Q: What does harmonic transition-state theory on rev-vdW-DF2 give for loss of one Br atom from adsorbed SiBrI3 to the surface, forming SiI3* and Br*, on Si-terminated NbSi2(10-12) (remark: this method missed its lab check on barriers; the path may rise further; it probably has a faster way to split; only an estimate, as no saddle converged; further bonds break past the saddle)?
A: The 200 °C forward rate constant, log10(k/s⁻¹) is 10.1, the 300 °C forward rate constant, log10(k/s⁻¹) is 10.4, the 400 °C forward rate constant, log10(k/s⁻¹) is 10.7, the log10 of the reverse rate constant in s⁻¹ at 300 °C, per site at unit coverages is -3.0 and the log₁₀ of the surface reaction probability per collision from the gas phase at 300 °C is -0.1.

Task: estimate the DFT (LDA) result for a parallel bilayer of HfS2 on ZrS2 in AbC CaB stacking (sites lettered from the bottom, anions in capitals, strained to a common lattice) (remark: not checked against measurements).
Answer: relative energy with respect to AbC AbC stacking 70.25 meV per unit cell, vertical separation between the closest atomic planes of neighboring layers 3.339 Å and electrostatic potential of the top vacuum region relative to the bottom one 48.5 mV